Computed values

## PbAt2, 2D form, two monolayers stacked with a 180° twist, astatine above deeper-lying astatine
rev-vdW-DF2 results
ionization energy: 5.94 eV

## GaSe (gallium selenide), 2D form, bilayer, 0° twist, Se over deeper-lying Se
DFT (LDA) results
ionization energy: 5.57 eV

## SnAt2, 2D form, bilayer, parallel stacking, At over At
DFT-r2SCAN results
ionization energy: 5.38 eV

## Te2As2S, sheet, two layers, turned 180°, Te over S
DFT (LDA) results
ionization energy: 5.05 eV